We ran PBEsol on ZrGeSiN4 in I2_12_12_1, #24 and found that its calculated largest gap near E_F is 2.607 eV and its calculated E_LUMO − E_HOMO is 2.607 eV.

We ran HSE06 on CuGa3AsPTe2 in I212121 and found that its calculated density is 5.388 g/cm³, its avg. NN distance r_NN is 2.470 Å, its lattice constant a is 5.759 Å, its unit-cell parameter b is 5.761 Å, its cell parameter along the c axis is 23.55 Å and its As–neighbour distance averaged over the 4 closest atoms is 2.481 Å.

We ran HISS on ScHf4Zn5 in P4/mmm, #123 and found that its calculated electronic band gap is 0.00 eV.

We ran HSE06 on boron at the carbon position (B_C) (site 1 of 2) in Nb2VCN2 in Pm, #6 (on 1 of 4 sublattice sites) and found that its electronic density of states near the Fermi level (within about 0.4 eV) is 0.415 states/eV per atom.

We ran PBEsol on a neutral sulfur-on-tellurium antisite defect (STe) in Zn4S2SeTe in Pmm2, #25 (32-atom supercell, referenced to the pure elements) and found that its formation enthalpy is -0.95 eV.

When neutral interstitial aluminum (Al_i) in Y3Ir2NiAl3 in P31m, #157 (27 atoms/cell) is calculated with LAK, the electronic density of states near the Fermi level (within about 0.4 eV) is 0.489 states/eV per atom.

When Cd2Zn2Se3Te in R3m is calculated with r²SCAN, the hole effective mass (harmonic mean over directions) is 0.265 m₀.

We ran LDA on MgTiIrAl(110) surface in F-43m, #216 (d_slab = 13.1 Å) (remark: doubtful: it includes the strain energy of another functional's geometry) and found that its surface formation energy is 2.04 J m-2.

When O substituting for N in Li3N in P6/mmm (1 in 8) is calculated with WC (remark: doubtful: it includes the strain energy of another functional's geometry), the ΔE_sub is -3.00 eV.

When neutral interstitial tellurium (Te_i) in Cd3Se2Te in I-4m2, #119 (30-atom supercell, referenced to the pure elements) is calculated with SOGGA (remark: doubtful: it includes the strain energy of another functional's geometry), the formation enthalpy is 1.26 eV.

When K2CdSnS4(001) surface in I-42m, #121 (d_slab = 13.4 Å) is calculated with r²SCAN, the CBM depth below vacuum is 5.51 eV.

When sulfur at the oxygen position (SO) (site 2 of 3) in CsLi2H3O3 in P2_1/m, #11 (on 1 of 12 sublattice sites) is calculated with r2SCAN+rVV10, the ΔE_sub is 2.32 eV.

When Ca3Cu4Si2 in C2/m, #12 is calculated with vdW-DF3-opt2, the electronic density of states near the Fermi level (within about 0.4 eV) is 0.462 states/eV per atom.

When a neutral Na vacancy (site 3 of 4) in Na4TiO4 in P-1 (36-atom cell, from the pure elements) is calculated with PBEsol, the formation enthalpy is 3.96 eV.

When the (10-11) surface of LaY4Al2 in R-3m (13.5 Å film) is calculated with r2SCAN+SOC (remark: doubtful: it includes the strain energy of another functional's geometry), the surface formation energy is 1.02 J m-2.

We ran HSE06 on germanium at the silicon position (GeSi) (9-fold site) in ZrTaIr2Si2 in P2_1/m, #11 (on 1 of 8 sublattice sites) and found that its electronic density of states near the Fermi level (within about 0.4 eV) is 0.359 states/eV per atom.

We ran r2SCAN+SOC on platinum at the zirconium position (PtZr) (3-fold site) in hexagonal zirconium(II) oxide in P-62m, #189 (x_Pt = 16.7%) and found that its electronic density of states near the Fermi level (within about 0.4 eV) is 0.337 states/eV per atom.

We ran r2SCAN+rVV10 on a neutral calcium-on-chromium antisite defect (CaCr) in CaCrP2O7 in P-1, #2 (44 atoms/cell) (remark: not the ground state) and found that its total spin moment per cell is 12 Bohr magnetons and its highest spin magnetic moment among all atomic sites is 3.307 Bohr magnetons.

We ran r2SCAN+D3(BJ) on a two-dimensional crystal of SbSe2 in C2/m, #12 (thickness 1 layer) and found that its ionization potential (IP) is 5.25 eV.

We ran MS0 on a neutral chlorine vacancy defect (VCl) (4-fold site) in KNa2SbCl6 in R3, #146 (30-atom supercell, referenced to the pure elements) (remark: doubtful: it includes the strain energy of another functional's geometry) and found that its formation enthalpy is 2.72 eV.

When Sc substituting for Ta in L12 TaIr3 in Pm-3m (1 in 8) is calculated with r²SCAN (remark: doubtful), the ΔE_sub is -0.25 eV.

We ran r²SCAN on Zr2Al3(110) surface in P4/m, #83 (d_slab = 4.7 Å) and found that its avg. NN distance r_NN is 2.763 Å, its vertical distance between the film's topmost and bottommost nuclei is 3.314 Å and its shortest nearest-neighbor distance is 2.716 Å.

When a sheet of Mo2SeTe3 in P2/m (2 layers) is calculated with r2SCAN+rVV10, the ionization potential (IP) is 5.28 eV.

When a two-dimensional crystal of H4Al2Si2O9 in P1, #1 (thickness 1 layer) is calculated with HSEsol, the calculated minimum direct band gap is 5.896 eV.